Q: What does r2SCAN+rVV10 give for Nb/Pt(111) (single adatom) (remark: the program warned about an electronic state)?
A: The nearest-neighbour distance to Pt at the saddle point for the most facile hop is 2.33 Å, the vertical distance above the clean surface's outermost atom at the saddle of the minimum-barrier hop is 1.65 Å, the q_Bader(TS), lowest-barrier hop is 1.40 e and the absolute Hirshfeld spin moment of the adatom at the saddle point of the easiest hop is 0.00 μB.